Simulation summary

Crystal, Space group, Case, Method, Remark, Surface energy [J/m2]
ThPt3, "Pm-3m, No. 221", (211) surface plane, r2SCAN meta-GGA, -, 1.5
LiAsN2, "I-42d, No. 122", (111) surface plane, r2SCAN meta-GGA, may be polar, 1.6
Th2Fe9Si, P3m1, (10-11) surface, r2SCAN meta-GGA, -, 1.9
LaTaON2 (lanthanum tantalum oxynitride), "Pna2_1, No. 33", (100) surface plane, r2SCAN meta-GGA, -, 1.5
Mn2CoGa, P4/mmm, (001) surface, r2SCAN meta-GGA, -, 1.8
La15Ge9O, "P6_3mc, No. 186", (11-20) surface plane, r2SCAN meta-GGA, -, 0.9
fluorite-type barium chloride, -, (211) surface plane, r2SCAN+rVV10, -, 0.4
SrCoGe, I41md, (101) surface, r2SCAN meta-GGA, -, 0.9
MnTe2O5, "P4_2/nbc, No. 133", (110) surface plane, r2SCAN+U, -, 0.6
CdBeSe2, "Pna2_1, No. 33", (100) surface plane, r2SCAN meta-GGA, -, 0.4
ScTaN2, "P6_3/mmc, No. 194", (10-10) surface plane, r2SCAN meta-GGA, -, 2.4
MnCr2VTe6, "P-31m, No. 162", (10-10) surface plane, r2SCAN meta-GGA, -, 0.6
As2Se3 (arsenic triselenide), "C2/m, No. 12", (401) surface plane, r2SCAN+rVV10, -, 0.2
LiLa4MoTc2O12, "P-1, No. 2", (11-2) surface plane, r2SCAN meta-GGA, -, 1.4
(ClF6)(BF4), "P4/n, No. 85", (111) surface plane, r2SCAN meta-GGA, -, 0.1
ZrSi2O6, P-31m, (11-22) surface, r2SCAN meta-GGA, -, 1.6